According to optB88-vdW, the (001) surface of Sc2SbSe [Pnma] (13.4 Å film) has a work function φ of 2.6 eV. At the PET-MAD-S 1.6 (machine-learned potential) level, Au_Ta (12-fold site) in Ta₃B₂ [P4/mbm, tetragonal] (1 in 18) shows a ΔE_sub of 1.5 eV. At the PBEsol level, Sn_Ge× (next to 3 Si and 1 Sn) in Sn₂Si₄C₃Ge₃ [P1, triclinic] (24-atom cell, from the pure elements) shows an E_form of 0.9 eV. At the RPA@r2SCAN level, Ti5CrSi2 [P-4m2] shows an E_form of -0.3 eV/atom. According to rVV10, I_Te (site 2 of 3) in Pt₂Ti₂Se₅Te₃ [P3m1, trigonal] (1 in 9) has a ΔE_sub of 0.3 eV. At the r2SCAN level, vanadium incorporated on the Hf sublattice in NbTi₄HfN₆ [P4mm, tetragonal] (1 in 4) (remark: doubtful) shows a ΔE_sub of 1.3 eV. According to r2SCAN+SOC, a (101̄0) slab of ZrPo [P6₃/mmc, hexagonal] (6.5 Å film) (remark: doubtful: it includes the strain energy of another functional's geometry) has a surface energy σ of 0.2 J/m². According to r2SCAN, GaAlP₂S₆Se₂ [P1, triclinic] has a lattice constant a of 5.616 Å, a b-axis lattice constant of 5.721 Å, a c-axis length of 5.919 Å, a density ρ of 2.966 g/cm3, an average nearest-neighbor distance of 2.116 Å and a mean Al–neighbor distance (4 nearest neighbors) of 2.306 Å. According to LDA, kesterite Cu2ZnSnSe4 [I-4] has a calculated largest eigenvalue gap in the neighborhood of the Fermi level of 0.261 eV and a calculated energy of the lowest unoccupied state relative to the highest occupied state of 0.043 eV. In experiments on it, the band gap is 1.0 eV (direct). At the r2SCAN level, Fe substituting for Zn (site 2 of 2) in CaZn2O3 [P3m1] (1 in 8) shows a ΔE_sub of 1.0 eV. At the LDA level, the (101) surface of CsAlTe2 [I4/mcm] (13.9 Å film) shows an ionization potential (IP) of 4.7 eV. At the vdW-DF level, a (0 0 1) slab of InLiSi₂O₆ clinopyroxene (7.6 Å film) shows an electron affinity (EA) of 4.4 eV. According to r2SCAN, Sb_Si in AlCaSiO₄F [C2/c, monoclinic] (1 in 4) has a cell spin magnetic moment of 1 Bohr magnetons and a largest local magnetic moment (spin contribution) of 0.219 Bohr magnetons. At the HSE06 level, Ru₃Ta₂La [P4/mmm, tetragonal] (remark: doubtful: it includes the strain energy of another functional's geometry) shows an E_form of -0.5 eV/atom. At the r2SCAN level, Se_Br (4-fold site) in CsBr₃ [Pnma, orthorhombic] (1 in 24) shows a cell spin magnetic moment of 1 Bohr magnetons and a largest local magnetic moment (spin contribution) of 0.390 Bohr magnetons. At the rVV10 level, 2H-NbSe₂ [P6₃/mmc, hexagonal] shows a density of states within about 0.4 eV of the Fermi energy of 0.753 states/eV per atom. According to SevenNet-l3i5 (machine-learned potential), CaBi2O4 [C2/m] has a bulk modulus B of 49 GPa. At the TASK level, CdNa₂SiS₄ [I4̄2m, tetragonal] shows an electron effective mass m* of 0.88 m0. According to HISS, a free-standing 2D crystal of MnMg₂Cl₆ has an electron affinity (EA) of 2.5 eV. According to vdW-DF-cx, a free-standing 2D crystal of SnHfS₄ [Pmc2₁, orthorhombic] (1 layer) has an ionization potential (IP) of 6.5 eV. At the MS0 level, Nb_V in VSrSi₂O₇ [P2₁/m, monoclinic] (1 in 4) shows a largest local magnetic moment (spin contribution) of 1.043 Bohr magnetons. At the r2SCAN level, MgPd8 [I4/mmm] shows a lattice constant a of 8.323 Å, a c-axis length of 3.895 Å, a density ρ of 10.78 g/cm3, an average nearest-neighbor distance of 2.758 Å and a shortest interatomic distance d_min of 2.757 Å. According to AM05, Ag substituting for Pt in PtPd2Al [I4/mcm] (1 in 8) (remark: doubtful: it includes the strain energy of another functional's geometry) has a ΔE_sub of 0.6 eV. According to HISS, a (0 0 1) slab of Sc₂NO [C2/c, monoclinic] (11.1 Å film) has a calculated band-gap energy of 0.0 eV. According to v2-sregTM, the (100) surface of ScAsTe [P4/nmm] (9.7 Å film) has a work function φ of 4.7 eV. At the r2SCAN level, a neutral In vacancy (site 1 of 7) in In7NAs6 [R3m] (42-atom cell) shows a greatest distance moved by any host atom of 0.357 Å. According to LDA, Ti_Zr in ZrS₃ [P2₁/m, monoclinic] (1 in 8) has a calculated largest eigenvalue gap in the neighborhood of the Fermi level of 0.835 eV and a calculated energy of the lowest unoccupied state relative to the highest occupied state of 0.835 eV. In experiments on undoped ZrS3 (ZrSe3 type, P21/m), the optical gap is 2.2 eV (optical absorption). At the PBEsol level, Sn₂SiSe₂S₂ [Cm, monoclinic] shows a mh* (harmonic average over directions) of 0.208 m0. According to r2SCAN, Ru₂CaP₂ [I4/mmm, tetragonal] has a density of states within about 0.4 eV of the Fermi energy of 0.282 states/eV per atom. At the optB86b-vdW level, ZnPd₈Mg₂ [P4/mmm, tetragonal] shows a density of states within about 0.4 eV of the Fermi energy of 0.738 states/eV per atom. According to rev-vdW-DF2, Ga_Al (site 5 of 5) in Al₅Ni₃PtCo [P4mm, tetragonal] (1 in 20) has a density of states within about 0.4 eV of the Fermi energy of 0.462 states/eV per atom. At the MACE-MPA-0 (machine-learned potential) level, NiRu7Si12 [C222] (remark: doubtful: the cell and its end members may not have kept one structure) shows an excess enthalpy over a mechanical mixture of P4̄c2 Ru₂Si₃ and P4̄c2 Ni₂Si₃ of -3.854 meV per atom.